Computed values

1. BaV8O16 in P-1: r2SCAN+U hole mass (at 19° from the normal to the ab plane) 3.8 m_e, hole mass (at 12° from a) 4.0 m_e, hole mass (at 20° from the normal to the ac plane) 15 m_e
2. C7H14N4O5S in No. 1: r2SCAN+rVV10 hole mass (at 5° from b) 5.2 m_e, hole mass (at 10° from the normal to the bc plane) 49 m_e
3. Na3Nd2TmTe6 in No. 12: r2SCAN+rVV10 hole mass (along a) 0.42 m_e, hole mass (along b) 0.42 m_e, hole mass (normal to the ab plane) 2.0 m_e
4. Rb3SrZn2F9 in P-3m1: DFT-r2SCAN hole mass (in the ab plane) 2.5 m_e, hole mass (along c) 2.6 m_e